Computed values

1. zinc-blende GaAs (F-43m), Sn on Ga's site next to interstitial H: hybrid DFT (HSE06) metastable transition level ε(+2/+1) measured from the VBM 0.79 eV, metastable transition level ε(+2/+1) measured down from the CBM 0.56 eV, metastable transition level ε(+1/0) measured from the VBM 0.08 eV, metastable transition level ε(+1/0) measured down from the CBM 1.26 eV
2. V5Se4 (C2/m), dilute Al solute: DFT (r2SCAN) (remark: it replaces V) ΔH_soln (at solute saturation) 1.89 eV, volume difference relative to the pure host 1.4 Å³ per solute atom
3. BaCa5Te6 (C2/m), Te vacancy, site 8j at 0.24 0.33 0.74: DD-RSH-CAM (remark: further charges may be stable) transition level ε(+2/+1) measured from the VBM 1.54 eV, transition level ε(+2/+1) measured down from the CBM 1.15 eV, transition level ε(+1/0) measured from the VBM 2.25 eV, transition level ε(+1/0) measured down from the CBM 0.43 eV
4. α-Al2O3 (R-3c), N on O's site: PBE0 transition level ε(+3/+2) measured from the VBM 1.35 eV, transition level ε(+2/+1) measured from the VBM 1.50 eV, transition level ε(+1/0) measured from the VBM 1.65 eV, transition level ε(0/-1) measured from the VBM 3.32 eV
5. argutite (GeO₂), Hᵢ-V(O) associate: hybrid DFT (HSE06) (remark: the atom fills the vacancy) spin magnetic moment in the +1 charge state 0 Bohr magnetons
6. Bi₃GaS₆ (bismuth gallium sulfide) (Cmc2₁, no. 36), Hᵢ center: hybrid DFT (HSE06) transition level ε(+1/-1) measured from the VBM 1.71 eV, transition level ε(+1/-1) measured down from the CBM 0.43 eV
7. Ca₂H₂O₅Si (Pbca, no. 61), (100)-oriented surface, H termination above O, O (out of SiO), Si (out of SiO), Ca, O, OH and O: DFT (r2SCAN) filled surface-state position with respect to the VB maximum 0.46 eV, energy separation of unfilled surface states below the conduction-band bottom 0.51 eV, scalar surface stress ½ Tr f (positive if tensile) 0.2 N/m
8. C₂NS₃Sc₆ (C2/m, no. 12), (001)-oriented surface, a half-occupied layer of S termination above 3 Sc: DFT (r2SCAN) scalar surface stress ½ Tr f (positive if tensile) 0.6 N/m